Simulation summary

When the (100) surface of Hf2TiNbN4 [I-4m2] (6.6 Å film) is calculated with r2SCAN meta-GGA, the specific surface energy is 1.5 J/m^2.
We ran r2SCAN meta-GGA on the (101) Rh2Co3 surface [I4/mmm] (10.3 Å film) (remark: doubtful: it includes the strain energy of another functional's geometry) and found that its specific surface energy is 2.4 J/m^2.